Simulation summary

Calculations on the recoil ejection of Cl from the surface of (100)-oriented Si0.5Ge0.5 (2×1 reconstruction, starting termination of one H per dimer atom, subsequent HCl uptake of 2.4 nm⁻²) (1.22 nm² slab at 0 K, outermost Cl launched along the outward normal, 1 bond to substrate Si) with r2SCAN yield an interatomic distance in the Cl–Si bond to the surface before momentum transfer of 2.04 angstrom and a net Bader charge of the kicked chlorine atom prior to recoil of -0.74 e.